We ran PBEsol on HSE06 geometries on a defect pair of C on a lattice site and a F interstitial in elemental silicon-I (charge 0, spin 1/2, about Cs symmetry, nucleus: Si with 1 F at 1.83 Å, 1 C at 1.95 Å and 2 Si at 2.38 to 2.39 Å, with the most spin) (remark: this charge is never the stable one; probably depends on the cell's size; the isotropic part lacks core polarization) and found that its isotropic ²⁹Si hyperfine coupling a is -106 MHz and its axial ²⁹Si hyperfine coupling b (A∥ = a + 2b) is -12.1 MHz.